compound & space group & method & electronic DOS in a window of about ±0.4 eV centered on the Fermi energy [states/eV per atom] & maximum site-projected spin moment [Bohr magnetons] \\
\hline
ordered NbMoSe$_{2.5}$Te$_{1.5}$ & P3m1 & optB88-vdW & 0.461 & 0.004 \\